Calculated properties

Q: What does r2SCAN+rVV10 give for Zr(10-10) on a CoSn(10-10) substrate?
A: The work of interfacial separation is 3.75 J m-2, the smallest cross-interface atomic separation is 2.54 angstrom and the V_CPD is -0.478 eV.

Task: estimate the r2SCAN+rVV10 result for Hf(10-11) on a ZnSe(110) substrate (remark: this method failed a lab check: work of separation).
Answer: work of interfacial separation 2.14 J m-2

Q: What does r2SCAN+rVV10 give for I4/mmm NbPd3(001) on C2/c Bi2Se3O10(100) (remark: this method failed a lab check: work of separation)?
A: The work of interfacial separation is 3.91 J m-2.

Q: What does r2SCAN+rVV10 give for Ir(001) on WO3(001) (monoclinic tungsten trioxide structure) (remark: this method failed a lab check: a work of adhesion's change between two substrates)?
A: The work of separation (WoS) is 0.860 J m-2, the adhesion work (no more than twice the surface energy of the metal) is 0.857 J m-2 and the contact angle θ is 139 °.